Calculated properties

cubic AuYBa₂O₆ in Fm3̄m, neutral vacancy on the Y sublattice, relative to the pure elements, supercell of 40 atoms; DFT-PBEsol; formation energy: 12.2 eV
Mg3Pt12Ge in P4/mmm, neutral Pt-on-Mg antisite (site 1 of 2), 32-atom cell, from the pure elements; DFT-r2SCAN; formation energy: 2.5 eV
tetragonal Rh₂MgSi in P4/mmm, neutral Rh-on-Si antisite defect, relative to the pure elements, supercell of 32 atoms; DFT-PBEsol; formation energy: 2.8 eV
CaAgBi in Cmc21, neutral Ca vacancy, 24-atom cell, from the pure elements; PET-OMAD-S (machine-learned potential); formation energy: 2.6 eV